formula & symmetry & case & functional & result \\
\hline
ScCl3 & R-3 & calculated at 600 K & r2SCAN+rVV10 & lattice thermal conductivity 1.3 W/m-K; κ_lat without phonon-isotope scattering 1.3 W/m-K; phonon thermal conductivity κph in grains of size 100 nm 1.2 W/m-K; thermal diffusivity due to phonons 0.82 mm²/s; constant-volume volumetric heat capacity ρc_v 1.59 MJ/(m³ K); Cv-weighted anharmonic phonon linewidth as % of frequency 5.7 \\
NbP2O7 & P2_1 & calculated at 600 K & r²SCAN & lattice thermal conductivity 1.4 W/m-K; κ_lat without phonon-isotope scattering 1.4 W/m-K; phonon thermal conductivity κph in grains of size 100 nm 1.3 W/m-K; thermal diffusivity due to phonons 0.55 mm²/s; constant-volume volumetric heat capacity ρc_v 2.51 MJ/(m³ K); Cv-weighted anharmonic phonon linewidth as % of frequency 4.9 \\
Ca2CuAlO5 & Ima2 & at 300 K & r²SCAN & lattice contribution to the thermal conductivity parallel to a 3.4 W/m-K; lattice thermal conductivity along the b axis 4.7 W/m-K; κ_lat (c axis) 4.9 W/m-K \\
ilmenite ZnSnO3 & - & calculated at 300 K & r²SCAN & lattice contribution to the thermal conductivity parallel to a 7.7 W/m-K; lattice thermal conductivity along the b axis 7.7 W/m-K; κ_lat (c axis) 5.9 W/m-K \\
AlCrS3 & Pnma & at 300 K & r²SCAN & lattice contribution to the thermal conductivity parallel to a 11 W/m-K; lattice thermal conductivity along the b axis 46 W/m-K; κ_lat (c axis) 12 W/m-K \\
SrSc2O4 & Cmcm & calculated at 600 K & r²SCAN & lattice contribution to the thermal conductivity parallel to a 5.5 W/m-K; lattice thermal conductivity along the b axis 3.5 W/m-K; κ_lat (c axis) 4.0 W/m-K \\
AgInW2O8 & P2/c & calculated at 600 K & r²SCAN & lattice contribution to the thermal conductivity parallel to a 1.0 W/m-K; lattice thermal conductivity along the b axis 1.2 W/m-K; κ_lat (c axis) 2.0 W/m-K \\
Ni2HfGeO6 & R3 & calculated at 600 K & r2SCAN+U & lattice contribution to the thermal conductivity parallel to a 5.2 W/m-K; lattice thermal conductivity along the b axis 5.2 W/m-K; κ_lat (c axis) 5.5 W/m-K \\
Ba5SeS4 & Immm & calculated at 300 K & r2SCAN+rVV10 & lattice contribution to the thermal conductivity parallel to a 5.8 W/m-K; lattice thermal conductivity along the b axis 5.6 W/m-K; κ_lat (c axis) 4.5 W/m-K \\
Zn4MnTe5 & I-4 & calculated at 300 K & r2SCAN+rVV10 & lattice thermal conductivity 14 W/m-K; κ_lat without phonon-isotope scattering 14 W/m-K; phonon thermal conductivity κph in grains of size 100 nm 4.4 W/m-K; thermal diffusivity due to phonons 9.9 mm²/s; constant-volume volumetric heat capacity ρc_v 1.39 MJ/(m³ K); Cv-weighted anharmonic phonon linewidth as % of frequency 1.1 \\
MgZnSnO4 & Imma & calculated at 600 K & r²SCAN & lattice thermal conductivity 8.9 W/m-K; κ_lat without phonon-isotope scattering 9.1 W/m-K; phonon thermal conductivity κph in grains of size 100 nm 5.5 W/m-K; thermal diffusivity due to phonons 2.7 mm²/s; constant-volume volumetric heat capacity ρc_v 3.35 MJ/(m³ K); Cv-weighted anharmonic phonon linewidth as % of frequency 2.8 \\
MgAl10O16 & R3m & calculated at 600 K & r²SCAN & lattice contribution to the thermal conductivity parallel to a 12 W/m-K; lattice thermal conductivity along the b axis 12 W/m-K; κ_lat (c axis) 11 W/m-K \\
Sr2NdSbO6 & P2_1/c & calculated at 600 K & r²SCAN & lattice thermal conductivity 1.6 W/m-K; κ_lat without phonon-isotope scattering 1.6 W/m-K; phonon thermal conductivity κph in grains of size 100 nm 1.4 W/m-K; thermal diffusivity due to phonons 0.60 mm²/s; constant-volume volumetric heat capacity ρc_v 2.64 MJ/(m³ K); Cv-weighted anharmonic phonon linewidth as % of frequency 6.8 \\
BaPdMoO6 & P312 & calculated at 600 K & r²SCAN & lattice thermal conductivity 1.9 W/m-K; κ_lat without phonon-isotope scattering 1.9 W/m-K; phonon thermal conductivity κph in grains of size 100 nm 1.7 W/m-K; thermal diffusivity due to phonons 0.74 mm²/s; constant-volume volumetric heat capacity ρc_v 2.54 MJ/(m³ K); Cv-weighted anharmonic phonon linewidth as % of frequency 5.3 \\
TlIO4 & I41/a & at 300 K & r²SCAN & lattice thermal conductivity 0.68 W/m-K; κ_lat without phonon-isotope scattering 0.68 W/m-K; phonon thermal conductivity κph in grains of size 100 nm 0.61 W/m-K; thermal diffusivity due to phonons 0.38 mm²/s; constant-volume volumetric heat capacity ρc_v 1.81 MJ/(m³ K); Cv-weighted anharmonic phonon linewidth as % of frequency 7.8 \\
montroydite (HgO) & Pnma & calculated at 300 K & r2SCAN+rVV10 & lattice thermal conductivity 4.6 W/m-K; κ_lat without phonon-isotope scattering 4.6 W/m-K; phonon thermal conductivity κph in grains of size 100 nm 4.0 W/m-K; thermal diffusivity due to phonons 2.1 mm²/s; constant-volume volumetric heat capacity ρc_v 2.22 MJ/(m³ K); Cv-weighted anharmonic phonon linewidth as % of frequency 3.9 \\